Computed values

Formula	Space group	Case	Method	Remark	Result
bare monoclinic HfO2(-111)	-	band of the umbrella of CH3 bonded to N (mixed with the antisymmetric deformation of CH3 bonded to Si; 4 modes per cell) at the reacting site after the step SiMe2(NMe2)2 → SiMe2(NMe2)* + NMe2*, 1.3 nm² cell	r²SCAN+rVV10	such values missed their lab check in r2SCAN+rVV10; the product may have lower forms	intensity-weighted mean harmonic frequency 1432 cm^-1; harmonic band position after H → D exchange 1071 cm^-1
HfSiO<sub>4</sub> (hafnium silicate)	I4<sub>1</sub>/amd	silicon antisite on the hafnium site complexed with a vacant hafnium site, charge -4, C2 symmetry, local vibrational mode: the 2nd highest of 3 found about its light atoms, in a phonon gap	r2SCAN	its lab check passed, but had no case like this	harmonic wavenumber 758 cm^-1; harmonic frequency with the defect's ²⁸Si replaced by ³⁰Si 751 cm^-1
(101)-oriented alpha-cristobalite SiO<sub>2</sub> with 4.9 Q3 Si-OH surface sites per nm²	-	band of the C-C stretch of CH2 bonded to two C (mixed with the rock of CH2 bonded to two C; wag of CH2 bonded to two C; the highest in wavenumber of 4 such; one mode per cell) at the reacting site after the step O-H* + Ir(EtCp)(cod) → O-Ir(cod)* + EtCpH (cod = 1,5-cyclooctadiene), 1.6 nm² cell	PBEsol	such values missed their lab check in r2SCAN+rVV10; another conformer than in r2SCAN+rVV10; the product may have lower forms	harmonic wavenumber 1070 cm^-1
pristine Ir(111)	-	band of the skeletal bend at C bonded to three C and Pt (mixed with the rock of CH2 bonded to C and Ir; the 3rd highest in wavenumber of 3 such; one mode per cell) at the reacting site after the step Pt(MeCp)Me3 → C9H15Pt* + H* (Pt(MeCp)Me3 dissociates at a C-H bond of the ring's methyl), 1.0 nm² cell	rev-vdW-DF2	such values missed their lab check in r2SCAN+rVV10; the product may have lower forms	harmonic wavenumber 330 cm^-1
C-type yttrium oxide	-	calcium substituting for yttrium complexed with silicon substituting for yttrium, charge 0, C1 symmetry, local vibrational mode: the 3rd highest of 4, mainly a stretch of O-Si	r2SCAN	its lab check passed, but had no case like this	harmonic wavenumber 759 cm^-1; harmonic frequency with the defect's ²⁸Si replaced by ³⁰Si 750 cm^-1; ¹⁸O-labelled mode wavenumber in the harmonic approximation (label replacing one ¹⁶O at 1.69 Å from the Si of the defect) 744 cm^-1
pristine Ru(0001)	-	band of the bend of CH bonded to two C and two Ru (mixed with the bend of CH bonded to two C and Ru; the higher in wavenumber of 2 such; one mode per cell) at the reacting site after the step RuCp2 → Ru(C5H5)* + C5H5*, 1.0 nm² cell	r²SCAN+rVV10	such values missed their lab check in r2SCAN+rVV10; the product may have lower forms	harmonic wavenumber 893 cm^-1
otherwise hydrogen-terminated Si(110) surface	-	band of the bend of SiH bonded to three Si (4 modes per cell) at the reacting site after the step SiH3CH3(g) → SiH3* + CH3* (at two bonded surface atoms (bare Si and bare Si)), 1.3 nm² cell	r²SCAN+rVV10	the product may have lower forms	intensity-weighted mean harmonic frequency 628 cm^-1; harmonic band position after H → D exchange 474 cm^-1
pristine Mo(110)	-	band of the bend of CH bonded to two C and Mo (the lower in wavenumber of 2 such; one mode per cell) at the reacting site before the step C5H5* → C5H4* + H* (earlier: Cp is adsorbed alone), 1.1 nm² cell	r²SCAN+rVV10	such values missed their lab check in r2SCAN+rVV10	harmonic wavenumber 673 cm^-1